Simulation summary

With r²SCAN, we obtain for the TaPt₃Ni(001) surface (C2/c) (4.4 Å thick film) a WF of 5.17 eV.
Calculations on a (10-11) film of Al (about 11 Å thick, with Co for the outermost Al) with r²SCAN yield a WF of 4.49 eV.
Calculations on a film with its surfaces parallel to the (101) planes of CrAl₄ (thickness ≈ 12 Å, indexed as {215} in the underlying tetragonal cell) with rMS-RPBEl (remark: doubtful) yield a WF of 4.07 eV.
Calculations on the Ca₃PdCu(010) surface (P2₁/m) (4.2 Å thick film) with optB88-vdW yield a WF of 1.99 eV.
With GGA-PBEsol, we obtain for the Ag₂Sn(100) surface (I4/mmm) (3.6 Å thick film) a WF of 4.26 eV.
Calculations on the SrCd₂Ge₂(100) surface (I4/mmm) (8.9 Å thick film) with rev-vdW-DF2 yield a WF of 3.57 eV.
With r²SCAN, we obtain for the CaRhSb₂(112̄0) surface (R3m) (4.3 Å thick film) a WF of 3.96 eV.
Calculations on the (111) surface of Y2FeGa6 (Fm-3m) (9.9 Å film) with GGA-PBEsol yield a WF of 4.27 eV.
Calculations on the ZrPd₆Au₂(100) surface (C2/m) (12.6 Å thick film) with r²SCAN yield a WF of 4.80 eV.
Calculations on the CaYRh₂(110) surface (P4/mmm) (7.1 Å thick film) with LDA yield a WF of 3.29 eV.
Calculations on the Mg₂Pd₂In₃(100) surface (C2/m) (13.7 Å thick film) with MS1 yield a WF of 4.04 eV.
With HSEsol, we obtain for the GdCd₃(101̄0) surface (P6₃/mmc) (11.4 Å thick film) a WF of 3.25 eV.
Calculations on the TaReSi(101̄0) surface (P6̄2m) (11.8 Å thick film) with r2SCAN+SOC yield a WF of 4.65 eV.
With LDA, we obtain for the (101) surface of PdAuAl4 (P4/mmm) (13.7 Å film) a WF of 4.52 eV.
With AM05, we obtain for the LaScZn₂(110) surface (P4/mmm) (7.3 Å thick film) a WF of 2.58 eV.
Calculations on the WAg(100) surface (Cmme) (4.7 Å thick film) with HSE yield a WF of 4.24 eV.